Simulation summary

Compound & Space group & Theory & Wigner coherence term as a fraction of the total lattice thermal conductivity at 300 K (r2SCAN, Boltzmann transport) [%] & Lattice thermal conductivity anisotropy ratio κ$_{max}$/κ$_{min}$ at 300 K (BTE, r2SCAN) & Smallest principal value of the lattice thermal conductivity tensor at 300 K from the Boltzmann transport equation with r²SCAN [W/m-K] & ⟨Γ/ω⟩ (phonon BTE, r2SCAN, 300 K) [%] & κ$_{l}$,avg at T = 300 K (r²SCAN) [W/m-K] \\
\hline
SrGaH$_{5}$ & Pnma, orthorhombic & Boltzmann equation in r²SCAN & 17.00 & 1.79 & 1.44 & 6.50 & 1.84 \\
SrTi$_{2}$O$_{5}$ & Pmmn, orthorhombic & Boltzmann equation in r²SCAN & 4.91 & 2.39 & 4.58 & 1.56 & 7.21 \\